DFT results

When tetragonal SnO(001)/hexagonal InN(11-20) is calculated with r2SCAN+rVV10 with HSE06 band edges, the valence band offset ΔE_v (positive if lower in InN) is 1.11 eV and the conduction band offset ΔE_c (positive if lower in InN) is 0.667 eV.

We ran r2SCAN+rVV10 with HSE06 band edges on a hexagonal Ta2GaC(0001) contact on tetragonal WO3(001) (remark: this method failed a lab check: a barrier's change between two metals on one substrate) and found that its n-type Schottky barrier height is -1.03 eV and its p-type Schottky barrier height is 2.69 eV.

When a cubic Ag(111) contact on orthorhombic MgGeN2(010) is calculated with r2SCAN+rVV10 with HSE06 band edges (remark: this method failed a lab check: a barrier's change between two metals on one substrate), the n-type Schottky barrier height is 2.06 eV and the p-type Schottky barrier height is 2.10 eV.

When tetragonal ZrSiSe(001) on tetragonal Cu2HgSiTe4(110) is calculated with r2SCAN+rVV10 (remark: this method failed a lab check: work of separation), the W_sep is 0.310 J/m².

When cubic BeTe(110)/cubic SiGe(110) is calculated with r2SCAN+rVV10 with HSE06 band edges, the valence band offset ΔE_v (positive if lower in SiGe) is -0.796 eV and the conduction band offset ΔE_c (positive if lower in SiGe) is 0.580 eV.

We ran r2SCAN+rVV10 with HSE06 band edges on monoclinic SnNb2O6(100)/tetragonal ZnF2(101) and found that its valence band offset ΔE_v (positive if lower in ZnF2) is 3.46 eV and its conduction band offset ΔE_c (positive if lower in ZnF2) is -0.216 eV.

We ran r2SCAN+rVV10 with HSE06 band edges on P63mc CdBr2(0001) [4H polytype] on R-3m Sr2NI(0001) and found that its valence band offset ΔE_v (positive if lower in Sr2NI) is -1.81 eV and its conduction band offset ΔE_c (positive if lower in Sr2NI) is -0.725 eV.

When V(110) on AlF3(01−12) (rhombohedral trifluoride structure) is calculated with r2SCAN+rVV10, the interfacial separation is 1.42 Å.

When cubic PbTiO3(110) on tetragonal SnO2(100) is calculated with r2SCAN+rVV10, the W_sep is 1.67 J/m², the shortest interatomic distance across the interface is 2.02 Å and the interface dipole is -0.953 eV.

When Cd2AsBr (I-42d, #122) is calculated with r2SCAN+rVV10, the rigidity modulus is 8 GPa and the modulus of elasticity in tension is 23 GPa.

We ran r2SCAN+rVV10 with HSE06 band edges on a cubic NdZn(111) contact on trigonal Ag2BaS2(0001) (remark: this method failed a lab check: a barrier's change between two metals on one substrate; 4f levels left out) and found that its n-type Schottky barrier height is -0.00865 eV and its p-type Schottky barrier height is 2.00 eV.

We ran r2SCAN+rVV10 on hexagonal BaAg5(10-10) on monoclinic Ga2O3(100) (remark: this method failed a lab check: work of separation) and found that its W_sep is 1.23 J/m².

When the Na/ZnTe(001) contact is calculated with r2SCAN with HSE06 band edges (remark: this method failed a lab check: a barrier's change between two contacts on one III–V crystal; this method failed a lab check: a barrier's change between two nitrides or other such compounds on Si or Ge), the n-type Schottky barrier height is 0.268 eV and the p-type Schottky barrier height is 1.69 eV.

When cubic Co3O4(111)/rhombohedral Al4C3(0001) is calculated with r2SCAN+rVV10 with HSE06 band edges, the valence band offset ΔE_v (positive if lower in Al4C3) is -0.986 eV and the conduction band offset ΔE_c (positive if lower in Al4C3) is 0.0715 eV.

We ran HSE06 + spin-orbit coupling on the Ga0.9375In0.0625As/In0.0625Al0.375Ga0.5625As heterojunction, coherently strained to (001)-oriented GaAs and found that its conduction band offset ΔE_c (positive if lower in Ga0.9375In0.0625As) is 0.346 eV, its valence band offset ΔE_v (positive if lower in In0.0625Al0.375Ga0.5625As) is 0.201 eV, its computed E_g(Ga0.9375In0.0625As) is 1.19 eV and its computed E_g(In0.0625Al0.375Ga0.5625As) is 1.74 eV.

We ran r2SCAN+rVV10 with HSE06 band edges on tetragonal AgAlSe2(101)/SnSe(010) (Cmcm) and found that its valence band offset ΔE_v (positive if lower in SnSe) is -0.644 eV and its conduction band offset ΔE_c (positive if lower in SnSe) is 1.18 eV.

When cubic Cu(110) on tetragonal CdSnP2(101), fit 3 is calculated with r2SCAN+rVV10, the shortest interatomic distance across the interface is 2.27 Å and the interface dipole is 0.240 eV.

We ran r2SCAN+rVV10 on cubic Pr2O3(100) on tetragonal Cu2ZnSnS4(100) and found that its W_sep is 1.18 J/m², its shortest interatomic distance across the interface is 1.85 Å and its interface dipole is -0.172 eV.

When tetragonal MoO2(001) on cubic Li2S(111) is calculated with r2SCAN+rVV10, the shortest interatomic distance across the interface is 1.82 Å and the interface dipole is 1.30 eV.

When Fm-3m Au(111) on F-43m AlP(111)B, fit 2 is calculated with r2SCAN+rVV10 (remark: this method failed a lab check: work of separation), the W_sep is 1.75 J/m².

We ran r2SCAN+rVV10 on Fm-3m Pt(100) on I4/mmm ZrH2(101) and found that its W_sep is 4.52 J/m², its shortest interatomic distance across the interface is 2.62 Å and its contact potential difference is 2.00 eV.

When orthorhombic Rb2PtS2(011) on hexagonal MoS2(0001) is calculated with r2SCAN+rVV10, the W_sep is 0.385 J/m², the shortest interatomic distance across the interface is 3.23 Å and the interface dipole is -1.82 eV.

We ran r2SCAN+rVV10 on Fm-3m NdS(100) on Pm-3m LiTl(110) and found that its W_sep is 0.859 J/m², its shortest interatomic distance across the interface is 2.51 Å and its contact potential difference is -1.23 eV.

When orthorhombic GeSe(001)/tetragonal Cu2ZnGeS4(001) is calculated with r2SCAN+rVV10 with HSE06 band edges, the valence band offset ΔE_v (positive if lower in Cu2ZnGeS4) is 0.294 eV and the conduction band offset ΔE_c (positive if lower in Cu2ZnGeS4) is -0.0356 eV.